First-principles data

AuCuY (space group Cmcm) was studied in r²SCAN, where its EFG tensor eigenvalue V_zz for Y equals 1.28 ×10²¹ V/m², its EFG asymmetry parameter η at the Y site equals 0.76, its EFG tensor eigenvalue V_zz for Cu equals 5.70 ×10²¹ V/m², its EFG asymmetry parameter η at the Cu site equals 0.81, its Cu quadrupolar coupling constant C_Q (absolute value) equals 30.3 MHz and its highest nuclear quadrupole resonance frequency of copper equals 16.7 MHz.

Within r²SCAN, MgCa8Sr4 (space group C2/m) is found to have an EFG tensor eigenvalue V_zz for Mg of 0.33 ×10²¹ V/m², an EFG asymmetry parameter η at the Mg site of 0.41, a Mg quadrupolar coupling constant C_Q (absolute value) of 1.59 MHz and a highest nuclear quadrupole resonance frequency of magnesium of 0.463 MHz.

NiSnTe (space group Pca21) was studied in r²SCAN, where its EFG tensor eigenvalue V_zz for Te equals -5.61 ×10²¹ V/m² and its EFG asymmetry parameter η at the Te site equals 0.41.

AuCuCa4 (space group C2/c) was studied in r²SCAN, where its EFG tensor eigenvalue V_zz for Cu equals -3.05 ×10²¹ V/m², its EFG asymmetry parameter η at the Cu site equals 0.25, its Cu quadrupolar coupling constant C_Q (absolute value) equals 16.2 MHz and its highest nuclear quadrupole resonance frequency of copper equals 8.19 MHz.